AlTe in P63/mmc by perturbation theory (r²SCAN) => ion-clamped dielectric constant passed to AMSET 7.1
Hf2CBi in R-3m by r2SCAN => r2SCAN square-wire resistivity ρ (w = 8 nm, T = 300 K) 28.0 uOhm cm
LaGeH in Cmcm, (131) surface by r2SCAN => γ_surf 0.92 J/m2
Na2ZrTe3 in C2/m by r2SCAN => bulk elastic modulus 29 GPa
AgSnF6 in P-1 by PBEsol => magnetic moment 0.00 μB/atom
Ti6C2O in P42/mnm by r2SCAN => ρ_ph(300 K) along the best-conducting direction (r2SCAN, SOC-corrected where applicable) 27.44 uOhm cm
CdAlSbTe in R3m by HSE06 => calculated E_g 1.78 eV
LiMgIn in Cmcm, (021) facet by r2SCAN => γ_surf 0.58 J/m2
KLiZnO2 in C2/m by r2SCAN => ρ_calc 3.75 g cm⁻³, E_compound − E_competing phases -29 meV per atom, cohesive energy 3.63 eV/atom
LiCu2AsS4 in I-42m, temperature: 300 by HSE06 => maximum directional lattice thermal conductivity κ_lat at T = 300 K (BTE with HSE06 force constants) 5.22 W m-1 K-1, directionally averaged lattice thermal conductivity κ_L of the isotopically pure crystal at 300 K from the HSE06 phonon BTE 4.55 W m-1 K-1, Γ_4ph/Γ_total of heat-carrying modes (300 K, BTE, HSE06) 16.1 %, phonon mean free path at 50% cumulative lattice thermal conductivity at 300 K (BTE, HSE06) 108.3 nm, a-axis lattice thermal conductivity at 300 K (BTE, HSE06) 4.19 W m-1 K-1, HSE06-BTE κ_l ∥ b at 300 K 4.19 W m-1 K-1
MgZnSnO4 in P4122, (103) facet by r2SCAN (remark: may be polar) => γ_surf 1.59 J/m2
τ-MnAl in P4/mmm, (110) surface by r2SCAN => electron work function 4.55 eV
Ca2MgSi2O7 in P-421m by r2SCAN => elastic shear modulus 40 GPa, elastic modulus 107 GPa
Cu2TeBr in I-42d by r2SCAN => heat of formation -0.17 eV/atom
NaP in P212121 by phonons at Γ and the response to a field (r²SCAN) => DC dielectric constant specified in the AMSET settings 12.8, effective PO phonon energy ħω_PO 20 meV
LiSc3Cu8 in R3m by r2SCAN => magnetic moment 0.00 μB/atom